When those unreacted O-H bonds that were held in place (7 per cell) around the step O-MoCl4* + AlMe3 → O-MoMeCl3* + AlMe2Cl (earlier: MoCl5 binds at O-H and loses Cl as HCl) on Q³ α-cristobalite SiO₂(101) surface (4.9 SiOH nm⁻²) (1.6 nm² supercell) is calculated with finite-field PBEsol (remark: not checked against measurements; the product may have lower forms; each bond is taken as a local mode), the total stretching-mode intensity IIR after the reaction step (surface-normal field) is 335 km/mol.